First-principles data

| compound | case | functional | remark | result |
|---|---|---|---|---|
| a shorted capacitor of wurtzite GaN (0001) between B-ended ZrB2(0001) electrodes | 8 cation planes thick, AlB2-type ZrB2 strained to fit the film, abrupt single-domain model | r2SCAN+rVV10 | not checked against measurements; a band edge is near the Fermi level in r2SCAN+rVV10, so carriers may spill into the film | Pz(film center)/Pz(bulk) 102 % |
| Ta substituting for Ti in amorphous TiN | mean of the per-site values | DFT (r2SCAN) | not checked against measurements; a learned potential made the glass; sites were chosen for an easy hop of the host's atom | impurity–vacancy binding energy with a neighboring V_Ti (positive values mean attraction) 0.05 eV; activation barrier for a jump into an adjacent vacant Ti site 2.06 eV; ΔQ relative to Ti self-diffusion (ΔEm − Eb, vacancy mechanism, Eb > 0 for attraction) 0.52 eV |